Computed values

Formula  Case  Functional  Remark  Electric quadrupole coupling constant C_Q of the O-17 nucleus [MHz]  Quadrupole asymmetry parameter η
amorphous InGaZnO4 of low density (5.24 g/cm³)  O atom (bonded to 2 Ga and 1 Zn; 3.58 Å from the defect) at an O vacancy holding two H (charge +2; as one H on metal and a hydroxyl; the missing O was bonded to 2 Ga and 1 Zn; nearest metals Ga at 1.7 Å, Ga at 1.9 Å, In at 4.0 Å, Ga at 4.0 Å and Zn at 4.2 Å)  DFT-r2SCAN  such values missed their lab check; a learned potential made the glass  4.93  0.52